- substitutional N on the O site near the Si3N4 surface covered with SiO2, 0.3 Å into the amorphous Si3N4 from interface 2, at a site bonded to 2 Si: TASK (remark: one site in one model; the glass itself may hold the carrier; the same calculation in HSE06 missed its lab check) thermodynamic transition level ε(0/-1) relative to the valence band maximum of amorphous Si3N4 0.90 eV